DFT results

Task: estimate the GGA-PBE result for tetragonal Sr2HfNbO6 (P4/mmm).
Answer: volume 13.8 Å³/atom

Task: estimate the rev-vdW-DF2 result for triclinic Ga2Ge4O11 (P-1).
Answer: formation energy -1.77 eV/atom

Task: estimate the rSCAN result for ellisite (Tl3AsS3) (R3m).
Answer: hole mass (harmonic mean over directions) 0.897 m_e

Task: estimate the GGA-PBE result for rhombohedral ordered CdS0.5Se0.5 (R3m).
Answer: volume 27.9 Å³/atom

Task: estimate the DFT-LDA result for HfTiNb2N4 (P2/m).
Answer: density of states within about 0.2 eV of the Fermi level 0.398 states/eV per atom

Task: estimate the MACE-MPA-0+D3(BJ) (machine-learned potential) result for a two-dimensional crystal of BiSbS3.
Answer: lowest optical phonon at the zone centre (negative if imaginary) 47.30 cm⁻¹

Task: estimate the MACE-MPA-0 (machine-learned potential) result for rhombohedral GaAl4As4P (R3m).
Answer: lowest optical phonon at the zone centre (negative if imaginary) 52.27 cm⁻¹

Q: What does CHGNet 0.3.0 (machine-learned potential) give for trigonal Sn2GeTe3 (P-3m1)?
A: The volume is 30.9 Å³/atom.